With hybrid DFT (HSE06), we obtain for monoclinic Pb3SSe2 (C2/m, #12) a theoretical energy gap of 0.68 eV.

With hybrid DFT (HSE06), we obtain for the (010) surface of SrZrSe3 (Pnma) (3.9 Å film) a surface formation energy of 0.31 J/m^2.

Calculations on neutral Va(Y) in monoclinic Y2Sc2In3N7 (C2/m, #12) (42-atom simulation cell) with SOGGA11 (remark: doubtful: the moment doesn't fit the electron count, so bands are partly filled on this k-mesh) yield a net μ_spin per cell of 2.087 Bohr magnetons and a maximum site-projected spin moment of 0.258 Bohr magnetons.

Calculations on neutral Va(In) (site 3 of 3) in tetragonal Au2In3Sn (P-4m2, #115) (24-atom cell, chemical potentials of the pure elements) with DFT-PBEsol (remark: doubtful) yield a formation energy of 0.91 eV.

With hybrid DFT (HSE06), we obtain for Al substituting for Si (3-fold site) in CeCoSi2 (Cmcm) (1 in 16) (remark: doubtful: it includes the strain energy of another functional's geometry) a substitution energy of 0.88 eV.

With DFT (r2SCAN), we obtain for Fe(Ni) in delta-Al3Ni2 (P-3m1, #164) (1 out of 18) a substitution energy of 1.67 eV.

Calculations on a neutral C vacancy in Sc4InGeC2 (P-6m2) (32-atom cell, from the pure elements) with DFT-PBEsol yield a formation energy of 1.28 eV.

Calculations on the (001) orthorhombic MgYPd surface (Pnma, #62) (8.6 Å slab) with hybrid DFT (HSE06) yield a workfunction of 3.00 eV.

Calculations on Ni(Pb) in rock-salt lead monoselenide (1 out of 16) with hybrid DFT (HSE06) yield a theoretical widest gap in the density of states around EF of 0.816 eV, a theoretical HOMO-LUMO energy gap ΔEHL of 0.816 eV, a net μ_spin per cell of 2 Bohr magnetons and a maximum site-projected spin moment of 1.558 Bohr magnetons. Measurements on undoped PbSe (halite, Fm-3m) find a band gap of 0.27 eV.

With hybrid DFT (HSE06), we obtain for the (100) tetragonal Li2AcBS4 surface (I-42m, #121) (15.8 Å slab) an average nearest-neighbor distance of 2.190 Å, a z_max − z_min of the slab's atomic positions of 15.19 Å and a shortest interatomic distance d_min of 1.920 Å.

With MS1, we obtain for ZrTi3N2 (Amm2) (remark: doubtful: it includes the strain energy of another functional's geometry) an E_form of -1.29 eV/atom.

Calculations on a thin film exposing the (010) face of MgTe (magnesium telluride) (thickness of about 14 Å, with substitution of the outermost Te by Se) with DFT-PBEsol yield an electron affinity of 3.63 eV.

Calculations on As(Mo) in trigonal MoP (molybdenum monophosphide) (P3m1, #156) (1 out of 18) with optPBE-vdW yield a density of electronic states g(E) within roughly 0.4 eV on either side of the Fermi level of 0.425 states/eV per atom.

With r2SCAN-L, we obtain for neutral S(i) in trigonal RbFeS2O8 (P-3, #147) (36-atom simulation cell) (remark: not the ground state) a net μ_spin per cell of 15 Bohr magnetons and a maximum site-projected spin moment of 4.042 Bohr magnetons.

With DFT (r2SCAN), we obtain for W(Sc) (site 1 of 3) in hexagonal Sc7P3 (P63mc, #186) (1 out of 28) a unit-cell parameter a of 8.919 Å, a unit-cell parameter c of 5.650 Å, an average of the 3 shortest interatomic distances from the doping site of 2.620 Å and a relative change in volume per atom of -1.670 %.

With DFT (r2SCAN), we obtain for monoclinic Ta2NbMo8 (C2/m, #12) an E_form of -0.11 eV/atom.

Calculations on Zn(Ag) in rhombohedral Sc4Ag2CuAl (R-3m, #166) (1 out of 8) with DFT (r2SCAN) yield a unit-cell parameter a of 4.758 Å, a unit-cell parameter c of 23.29 Å, an average of the 14 shortest interatomic distances from the doping site of 3.072 Å and a relative change in volume per atom of -0.584 %.

With sX-LDA, we obtain for rhombohedral Ba2SrTeO6 (R-3, #148) a theoretical widest gap in the density of states around EF of 5.057 eV and a theoretical HOMO-LUMO energy gap ΔEHL of 5.057 eV.

With hybrid DFT (HSE06), we obtain for Ta2W4CN5 (P3m1) a density of electronic states g(E) within roughly 0.4 eV on either side of the Fermi level of 0.288 states/eV per atom.

Calculations on the (11-20) trigonal PbAl2ZrO6 surface (P-3m1, #164) (5.2 Å slab) with DFT (r2SCAN) yield an ionization potential (IP) of 4.73 eV.

Calculations on Cd substituting for Al (site 3 of 3) in RuNi4Al5 (P4/mmm) (1 in 20) with DFT-PBEsol yield a substitution energy of 1.65 eV.

With r2SCAN+D3(BJ)-ATM, we obtain for orthorhombic Cd5S3SeTe (Imm2, #44) a theoretical energy gap of 0.92 eV.

Calculations on Se(Si) (site 3 of 3) in moissanite-6H (carborundum) (1 out of 24) with DFT (r2SCAN) yield a unit-cell parameter a of 3.095 Å, a unit-cell parameter c of 15.17 Å, an average of the 4 shortest interatomic distances from the doping site of 2.066 Å and a relative change in volume per atom of 1.498 %.

With rev-vdW-DF2, we obtain for monoclinic TaNbMo2Se8 (Cm, #8) a density of electronic states g(E) within roughly 0.4 eV on either side of the Fermi level of 0.573 states/eV per atom and an energy of mixing ΔE_mix (reference states: TaMoSe4 and NbMoSe4, both in space group C2/m) of 0.083 meV atom⁻¹.